DFT results

We ran detailed balance with unit sticking on r2SCAN+rVV10//rev-vdW-DF2 on TiCl4 adsorbed on Al-terminated γ-TiAl(110) (remark: the same calculation in rev-vdW-DF2 missed its lab check on binding energies; the slab's lower magnetic state isn't used) and found that its log₁₀ of the desorption rate coefficient in s⁻¹ at 200 °C is -9.9, its log₁₀ of the desorption rate coefficient in s⁻¹ at 300 °C is -5.2 and its log₁₀ of the desorption rate coefficient in s⁻¹ at 400 °C is -1.9.
We ran detailed balance with unit sticking on optB88-vdW//rev-vdW-DF2 on Ru(CO)4 on CsCl-type RuSi(110) terminated by both Ru and Si (remark: the same calculation in rev-vdW-DF2 missed its lab check on binding energies) and found that its log₁₀ of the desorption rate coefficient in s⁻¹ at 200 °C is -15.7, its log₁₀ of the desorption rate coefficient in s⁻¹ at 300 °C is -9.9 and its log₁₀ of the desorption rate coefficient in s⁻¹ at 400 °C is -5.8.
We ran detailed balance with unit sticking on RPBE//rev-vdW-DF2 on MoOF/Mo(111) (remark: the same calculation in rev-vdW-DF2 missed its lab check on binding energies) and found that its log₁₀ of the desorption rate coefficient in s⁻¹ at 200 °C is -36.7, its log₁₀ of the desorption rate coefficient in s⁻¹ at 300 °C is -27.1 and its log₁₀ of the desorption rate coefficient in s⁻¹ at 400 °C is -20.3.
When SiBr3Cl adsorbed on Si-terminated TiSi(210) (axes b < c < a) is calculated with detailed balance with unit sticking on optB88-vdW//rev-vdW-DF2 (remark: the same calculation in rev-vdW-DF2 missed its lab check on binding energies), the log₁₀ of the desorption rate coefficient in s⁻¹ at 200 °C is 8.5, the log₁₀ of the desorption rate coefficient in s⁻¹ at 300 °C is 9.9 and the log₁₀ of the desorption rate coefficient in s⁻¹ at 400 °C is 10.8.